DFT results

Q: What does DFT (r2SCAN) give for Hf₂ZnAs (No. 11)?
A: The R(450 nm) is 43 %, the R(550 nm) is 45 %, the R(633 nm) is 48 % and the R(650 nm) is 49 %.

Task: estimate the r²SCAN+rVV10 shifted to the HSE06 gap result for CsK₂AgCl₄ (No. 63).
Answer: n_a(589 nm) 1.66, b-axis refractive index at 589 nm 1.65 and RI at 589 nm (along c) 1.64

Q: What does r²SCAN+rVV10 give for C28H26N2Te2 (P-1)?
A: The m_e* (16° from [100]) is 1.5 m0 and the effective mass of electrons (19° from the normal to the a–c plane) is 2.7 m0.

Task: estimate the r²SCAN + SOC result for PbGa2Se2S2 (Cccm).
Answer: r2SCAN gap with SOC 2.11 eV

Q: What does DFT (r2SCAN) give for ZrW₂Fe₉ (No. 166)?
A: The principal component of the electric field gradient at the zirconium site is 7.21 ×10²¹ V/m², the (V_xx − V_yy)/V_zz at the Zr site is 0.00, the size of the Zr NMR quadrupolar coupling C_Q is 30.7 MHz, the highest NQR transition frequency for Zr is 9.20 MHz, the principal component of the electric field gradient at the tungsten site is 10.6 ×10²¹ V/m² and the (V_xx − V_yy)/V_zz at the W site is 0.00.

Task: estimate the r²SCAN+rVV10 result for Sr2P3 (P21/c).
Answer: mean Bader basin volume V_Bader of Sr 19.2 Å^3 and mean Bader basin volume V_Bader of P 28.1 Å^3

Task: estimate the DFT (r2SCAN) result for Na3SeF (Pm-3m).
Answer: V/N 18.0 Å³ per atom

Task: estimate the DFT (r2SCAN) result for Sr₂Au₇Sb (No. 115).
Answer: average interband ε₂ between 800 and 2500 nm 33

Q: What does r²SCAN+rVV10 shifted to the HSE06 gap give for CsErGeTe₃ (No. 11)?
A: The static refractive index n(0) is 2.82, the ε_∞ is 7.97, the refractive index at 589 nm is 3.11, the Δn(λ → ∞) is 0.558, the optical birefringence at 589 nm is 0.616 and the direct absorption onset at α = 1 μm⁻¹ is 1.43 eV.

Q: What does DFT (r2SCAN) give for Ag₂In₈Sn (No. 2)?
A: The DOS(E_F) (with SOC) is 0.42 per eV per atom.

Task: estimate the r²SCAN+rVV10 result for Cs₂HgF (No. 12).
Answer: Im ε_inter at ħω = 3 eV 0.95 and Im ε_inter at ħω = 5 eV 1.5

Task: estimate the r²SCAN+U shifted to the HSE06 gap result for CaMn2O4 (P-1).
Answer: index of refraction at 589 nm along a principal axis tilted 48° from a 1.84, refractive index at 589 nm at 27° to the c axis 2.07 and n(589 nm) at 35° from the b axis 2.22